Formula	Symmetry	Method	Static dielectric constant ε0
RuNbAs	F-43m	r²SCAN	33.9